OFR2 run on tetragonal GeLaTa [P4/nmm, no. 129] finished: DOS near EF (about ±0.2 eV) = 0.695 states/eV per atom
DFT (LDA) run on hexagonal N3TiWZr [P-6, no. 174] finished: DOS near EF (about ±0.2 eV) = 0.532 states/eV per atom
MS-B86bl run on tetragonal LaNb2Ru3 [P4/mmm, no. 123], +2.4% biaxial strain in the (100) plane finished: DOS near EF (about ±0.2 eV) = 0.669 states/eV per atom
DFT (r2SCAN) run on tetragonal InOSc2Ti [P4/mmm, no. 123], on the lattice of Sc2TiAlO finished: DOS near EF (about ±0.2 eV) = 0.652 states/eV per atom, spin polarisation near the Fermi level = 10.32 %, highest spin magnetic moment among all atomic sites = 0.646 μB
HSEsol+SOC run on orthorhombic Ga2NSb [Pmc21, no. 26], at 2 GPa finished: DOS near EF (about ±0.2 eV) = 0.118 states/eV per atom
r2SCAN+SOC run on tetragonal Ag3Al4Cu [P4/mmm, no. 123], on the lattice of Ru3CuAl4 finished: DOS near EF (about ±0.2 eV) = 0.271 states/eV per atom
r2SCAN+SOC run on orthorhombic C3Si2Sn3 [Fmm2, no. 42], on the lattice of Ge3Si2C3 finished: DOS near EF (about ±0.2 eV) = 0.072 states/eV per atom
optB86b-vdW run on BaAl2PtSi [I4mm], on the lattice of BaMg2PtSi finished: DOS near EF (about ±0.2 eV) = 0.461 states/eV per atom
rVV10 run on orthorhombic CoCu3 [Pmmm, no. 47] finished: DOS near EF (about ±0.2 eV) = 0.887 states/eV per atom, mean magnitude of the group velocity on the Fermi surface = 2.885 10⁵ m/s, spin polarisation near the Fermi level = -63.68 %, highest spin magnetic moment among all atomic sites = 1.500 μB
DFT (r2SCAN) run on trigonal As2LaNi2Zn [P-3m1, no. 164], on the lattice of MgLaNi2As2 finished: DOS near EF (about ±0.2 eV) = 0.644 states/eV per atom, direction-averaged Drude plasma frequency = 3.239 eV, free-carrier plasma energy in the ab plane = 3.353 eV, c-axis Drude plasma frequency = 3.000 eV, orientation-averaged ρλ product = 16.41 10⁻¹⁶ Ω m², bulk resistivity × MFP, basal plane = 15.92 10⁻¹⁶ Ω m²
PBEsol+D3(BJ) run on orthorhombic In2S2Te [Immm, no. 71], on the lattice of Lu2S2Te finished: DOS near EF (about ±0.2 eV) = 0.261 states/eV per atom
optB88-vdW run on hexagonal AsAuCa [P-6m2, no. 187], +1.5% uniaxial strain along [1-100] finished: DOS near EF (about ±0.2 eV) = 0.276 states/eV per atom, mean magnitude of the group velocity on the Fermi surface = 3.981 10⁵ m/s, strain energy per atom = 1.123 meV/atom, applied uniaxial stress (σ > 0 for tension) = 1.010 GPa
DFT (r2SCAN) run on LaAu2AgZn2 [P-3m1], on the lattice of SrAu2AgZn2 finished: DOS near EF (about ±0.2 eV) = 0.586 states/eV per atom, direction-averaged Drude plasma frequency = 5.041 eV, free-carrier plasma energy in the ab plane = 5.666 eV, c-axis Drude plasma frequency = 3.466 eV, orientation-averaged ρλ product = 11.79 10⁻¹⁶ Ω m², bulk resistivity × MFP, basal plane = 9.941 10⁻¹⁶ Ω m²
r2SCAN+rVV10 run on orthorhombic AuCuZr2 [Cmmm, no. 65] finished: DOS near EF (about ±0.2 eV) = 0.888 states/eV per atom, mean magnitude of the group velocity on the Fermi surface = 5.278 10⁵ m/s
vdW-DF run on orthorhombic Hf2NZr [Cmmm, no. 65] finished: DOS near EF (about ±0.2 eV) = 0.486 states/eV per atom, mean magnitude of the group velocity on the Fermi surface = 3.718 10⁵ m/s
HSE12s run on rhombohedral BGa4P4Sb [R3m, no. 160] finished: DOS near EF (about ±0.2 eV) = 0.042 states/eV per atom